DFT results

Q: What does PBE give for Nb2O15Sr5Ta2 [P-3m1] (remark: doubtful: it includes the strain energy of another functional's geometry)?
A: The E_form is -2.94 eV/atom.

Q: What does rev-vdW-DF2 give for a sheet of BiSbTe3 [C2/m] (1 layer) (remark: doubtful: it includes the strain energy of another functional's geometry)?
A: The E_form is -0.10 eV/atom.

Task: estimate the r2SCAN result for Si4Ge3C [P3m1].
Answer: E_form 0.28 eV/atom

Q: What does MACE-MPA-0 (machine-learned potential) give for Ni5Pd [P2/m]?
A: The E_form is 0.04 eV/atom.

Q: What does r2SCAN give for GaAl4Sb5 [R3m]?
A: The E_form is -0.26 eV/atom.

Task: estimate the MACE-MPA-0 (machine-learned potential) result for MgTlY [P-62m].
Answer: E_form -0.35 eV/atom

Q: What does PBE give for Al3NiPd2Y3 [P-6]?
A: The E_form is -0.77 eV/atom.

Task: estimate the PBE+D3(BJ) result for Se8Sn2TiZr [P2/m].
Answer: E_form -0.73 eV/atom

Q: What does TPSS give for TaNbO5 [Pmc21] (remark: doubtful: it includes the strain energy of another functional's geometry)?
A: The E_form is -2.68 eV/atom.

Q: What does AM05 give for Ca4Ge3Si5 [R3m] (remark: doubtful: it includes the strain energy of another functional's geometry)?
A: The E_form is -0.42 eV/atom.

Q: What does WC give for CoGe3Pd2Ti3 [Amm2] (remark: doubtful: it includes the strain energy of another functional's geometry)?
A: The E_form is -0.68 eV/atom.

Task: estimate the r2SCAN result for Mg2O12SnZn9 [P31m] (remark: doubtful: it includes the strain energy of another functional's geometry).
Answer: E_form -1.78 eV/atom